First-principles data

| Formula | Symmetry | Case | Method | Remark | Result |
|---|---|---|---|---|---|
| C15 NdIr2 | - | - | r2SCAN | - | shear elastic modulus 81 GPa; Young's modulus 215 GPa |
| MgSi2O5 | Pnna | - | r2SCAN | - | volume 14.4 Å3/atom |
| Ca2MgPd2 | Immm | (112) surface plane | RPBE | on (112), next to Ca, Mg and Pd | dissociative chemisorption energy of H2 with fragments on neighbouring sites at the RPBE level -0.17 eV |
| Na2HfO3 | C2/m | (131) surface | r2SCAN+rVV10 | - | E_surf 1.02 J m⁻² |
| Hf3Ga2B4 | P-6m2 | (0001) surface plane, slab: large | r2SCAN | - | r²SCAN adsorption energy of H -0.16 eV |
| Ni5MnO6 | P3112 | - | r2SCAN+U | the magnetic order is undecided | largest site-resolved magnetic moment 4.18 μB; saturation magnetic polarisation J_s 0.31 T; lowest energy among non-FM spin configurations, referenced to FM -96 meV per magnetic atom |
| K5Mo4AsO16 | P-1 | - | DD-r2SCANH with spin-orbit coupling | - | calculated band gap 6.06 eV |
| Ruddlesden–Popper Sr3Sn2O7 | Cmc21 | - | evGW0 | - | calculated band gap 4.94 eV |
| MgZn5Ti12O30 | P1 | - | r2SCAN (on a learned potential's structures, which DFT didn't relax again where its forces were small, with any size correction from that potential's own relaxations) | here with no correction for the supercell's size | O vacancy migration barrier along the lowest-energy path 0.49 eV |
| Cd20PdSe21 | C2/m | - | HSE06 | - | crystal density 6.88 g/cc; formation energy with respect to competing phases 163 meV/atom |
| Ni7Pt25 | R-3m | - | r2SCAN | - | formation energy -0.09 eV per atom |
| Ca3VO4 | R-3m | - | r2SCAN+U | - | calculated band gap 2.17 eV |
| SnMo2F8 | P-1 | - | r2SCAN | - | calculated band gap 2.48 eV |
| Sc2Hf5Tl2Al2C4 | P-3m1 | (0001) surface plane | r2SCAN | on the Sc side of (0001), nearest to Sc | DFT-r2SCAN reaction barrier for H2 dissociation starting from the free molecule and clean surface 0.16 eV; H2 dissociation TS energy (r2SCAN) 0.16 eV |
| Hf2Mn4Si5 | Ibam | - | r2SCAN | - | largest site-resolved magnetic moment 2.74 μB; saturation magnetic polarisation J_s 0.00 T; absolute spin polarisation at the Fermi level 0.00 %; lowest energy among non-FM spin configurations, referenced to FM -90 meV per magnetic atom |
| Tl2WO6 | Pbcn | (010) surface | r2SCAN | - | E_surf 0.55 J m⁻² |
| In2Te5 | Cc | (001) surface plane | r2SCAN+rVV10 | - | electron affinity (semilocal DFT) 3.90 eV; ionization potential (semilocal DFT) 5.02 eV |
| Sc3HfOs8 | P3m1 | (10-12) surface plane | r2SCAN | - | E_surf 2.59 J m⁻² |
| Ge7Si25 | P1 | - | HSE06 | - | calculated band gap 1.08 eV |
| Cd2PCl | Pna21 | - | r2SCAN+rVV10 | - | incompressibility 36 GPa |
| CaGe | I41/amd | element: Ca | r2SCAN, initial state alone | - | mean initial-state Ca 2p3/2 core-level binding energy 345.20 eV; site-to-site spread (max − min) of Ca 2p3/2 binding energies in the initial-state approximation 0.00 eV |
| SrSi7N10 | Pc | - | r2SCAN | - | volume 11.8 Å3/atom |
| SrAgCuSiTe4 | I-4 | - | r2SCAN | - | magnetic moment per atom 0.00 μ_B/atom |
| AuAlTe2 | I-42d | - | G0W0 with spin-orbit coupling | - | calculated band gap 1.20 eV |